Task: estimate the r2SCAN+rVV10 result for CpHf(NMe2)3/Rh(111), bare surface (coverage 1.01 per nm², intact) (remark: partly dissociated, with a bond stretched by over 18%).
Answer: shortest Hf-Rh bond length between adsorbate and surface 2.62 Å, shortest C-Rh bond length between adsorbate and surface 2.05 Å, largest change in hafnium-carbon bond length on adsorption 2.435 Å, largest C-C bond length change upon adsorption 0.098 Å and largest change in hafnium-nitrogen bond length on adsorption 0.093 Å